Formula, Space group, Case, expt., Theory, Remark, Work function Φ [eV]
UPS, P4/nmm, "(100) surface, 9.3 Å film", -, PBEsol+D4, -, 3.6
YScAu2Ga2, -, "(11-20) film, about 9 Å thick, with Cu for the outermost Au", -, PBEsol, -, 4.2
fcc aluminum, -, "(001) surface, 8.0 Å film", "work function = 4.41 eV (fcc, (001) face)", r2SCAN, -, 4.4
intermetallic Nb2VAu, P4/mmm, "(110) surface, 4.6 Å film", -, HSE06, -, 4.1
Pd2AuCu2, -, "(001) film, about 9 Å thick ({110} on the underlying tetragonal axes)", -, PBEsol, -, 4.7
intermetallic Ta3Mn, P4/mmm, "(110) surface, 4.4 Å film", -, PBEsol, -, 4.6
HfNbPd, P4/nmm, "(100) surface, 6.8 Å film", -, r2SCAN, -, 3.5
intermetallic Hf2VZn, P4/mmm, "(110) surface, 6.9 Å film", -, r2SCAN, doubtful, 4.1
HfZr3NbN5, Imm2, "(010) surface, 4.5 Å film", -, LDA, -, 3.1
zirconium nitride Zr4N3, I4/mmm, "(100) surface, 4.5 Å film", -, HSEsol, doubtful, 2.5
HfZn8, I4/mmm, "(110) surface, 11.7 Å film", -, optB86b-vdW, -, 4.4
intermetallic Ba2Pt2Al, R-3m, "(10-10) surface, 6.3 Å film", -, SCAN+rVV10, -, 2.9
intermetallic Ba4SrZn5, P4/mmm, "(101) surface, 11.6 Å film", -, MS1, -, 2.7
intermetallic La2Ni3, Cmce, "(110) surface, 8.8 Å film", -, PBEsol, -, 3.0
calcium copper germanide Ca2CuGe2, C2/m, "(010) surface, 4.3 Å film", -, PBEsol, -, 3.0
intermetallic ScRu2CoGa4, R-3m, "(11-20) surface, 8.5 Å film", -, HSE06, -, 4.5